Simulation summary

* hexagonal Y₃MnAlS₇ (space group P6₃): r2SCAN meta-GGA effective mass of electrons 2.20 m₀
* C20H24N4O8 (space group P-1): r2SCAN+rVV10 effective mass of electrons 14.00 m₀
* trigonal CsHgScF₆ (space group P312): r2SCAN meta-GGA effective mass of electrons 1.00 m₀
* trigonal NaLiHfBr₆ (space group P3̄1c): r2SCAN+rVV10 effective mass of electrons 4.10 m₀